| formula | space group | case | functional | result |
|---|---|---|---|---|
| Heusler GaNbCo2 (110) surface | - | - | r2SCAN+rVV10 | surface energy γ 2.8 J/m² |
| RuFe8Se15 | R3, no. 146 | - | r2SCAN | B_0 125 GPa |
| Zr3ZnGa3 | C2/m | (010) surface, slab: large | RPBE | H adsorption energy (RPBE) -1.13 eV |
| Al6Fe6Zr | Immm, no. 71 | - | r2SCAN | volume per atom 14 A^3/atom |
| Li2Mn2P3O12 | P21/c, no. 14 | - | r2SCAN+U | volume per atom 11 A^3/atom |
| V5Se4 (001) surface | C2/m, no. 12 | - | r2SCAN | surface energy γ 0.5 J/m² |
| Ti6ON2 (103) surface | P42/mnm, no. 136 | - | r2SCAN+rVV10 | WF 3.2 eV |
| InZn2PN4 | Pmn21, no. 31 | - | r2SCAN | formation enthalpy -0.5 eV atom⁻¹ |
| sodalite-type Al6Sr4O12Se | - | - | HSE06 | calculated minimum direct band gap 4.12 eV; calculated fundamental gap including spin–orbit effects 4.03 eV |
| Ag16Ge7RuO24 (001) surface | P1, no. 1 | - | r2SCAN | surface energy γ 0.7 J/m² |
| Sn2AgP | R-3m, no. 166 | - | r2SCAN | formation enthalpy 0.1 eV atom⁻¹ |
| CaZn2AlSi | I4mm | - | r2SCAN | B_0 70 GPa |
| ZnBi4O9 | P2/c, no. 13 | - | HSE06 | formation enthalpy -0.9 eV atom⁻¹ |
| GeSiS4 | P21/c, no. 14 | - | r2SCAN | magnetic moment per atom 0.0 Bohr magnetons per atom |
| Co4ZnSi3 | R3 | - | r2SCAN | largest site-resolved magnetic moment 0.69 Bohr magnetons; saturation magnetisation μ_0M_s 0.29 T; abs((N_↑ − N_↓)/(N_↑ + N_↓)) at E_F 44 %; lowest energy among non-FM spin configurations, referenced to FM 27 meV per magnetic atom |
| Ca4SrO5 | C2/m, no. 12 | - | HSE06 | calculated minimum direct band gap 5.48 eV; calculated fundamental gap including spin–orbit effects 5.14 eV |